With r2SCAN, we obtain for RhSi3P2 [No. 1] (remark: signs depend on the cell's orientation) a r33 (ionic) of 0.03 pm/V, a r53 (ionic) of 0.11 pm/V, a r31 (ionic) of -0.06 pm/V, a r12 (ionic) of 0.13 pm/V, a r32 (ionic) of -0.01 pm/V and a r43 (ionic) of 0.04 pm/V.

With r2SCAN, we obtain for La4Bi2O9 [No. 1] (remark: signs depend on the cell's orientation) a r11 (ionic) of -4.69 pm/V, a r22 (ionic) of -2.59 pm/V, a r52 (ionic) of 1.96 pm/V, a r41 (ionic) of 1.70 pm/V, a r21 (ionic) of -2.33 pm/V and a r61 (ionic) of -2.08 pm/V.

With r2SCAN, we obtain for BeGeP2 [No. 122] (remark: signs depend on the cell's orientation) a r63 (ionic) of 0.22 pm/V and a r41 (ionic) of 0.32 pm/V.

With r2SCAN, we obtain for YP3O9 [Cc] (remark: signs depend on the cell's orientation) a r42 (ionic) of -0.43 pm/V, a r23 (ionic) of -0.36 pm/V, a r11 (ionic) of -0.21 pm/V, a r33 (ionic) of 0.22 pm/V, a r13 (ionic) of 0.26 pm/V and a r21 (ionic) of -0.24 pm/V.

Calculations on Ba5Sc6O14 [Cmc21] with r2SCAN (remark: signs depend on the cell's orientation) yield a r42 (ionic) of 1.67 pm/V, a r13 (ionic) of -0.94 pm/V, a r51 (ionic) of -0.40 pm/V, a r23 (ionic) of 0.40 pm/V and a r33 (ionic) of -0.43 pm/V.

With r2SCAN, we obtain for Y2TeO6 [P212121] (remark: signs depend on the cell's orientation) a r63 (ionic) of 0.55 pm/V, a r52 (ionic) of 0.42 pm/V and a r41 (ionic) of 0.19 pm/V.

Calculations on Ba2In2O5 [Pmm2] with r2SCAN (remark: signs depend on the cell's orientation) yield a r23 (ionic) of 3.38 pm/V, a r42 (ionic) of 1.54 pm/V, a r33 (ionic) of -1.68 pm/V, a r13 (ionic) of -2.70 pm/V and a r51 (ionic) of -1.22 pm/V.

Calculations on SrScPO [No. 26] with r2SCAN (remark: signs depend on the cell's orientation) yield a r33 (ionic) of 2.58 pm/V, a r42 (ionic) of 0.51 pm/V, a r23 (ionic) of 0.20 pm/V, a r13 (ionic) of 0.55 pm/V and a r51 (ionic) of 0.00 pm/V.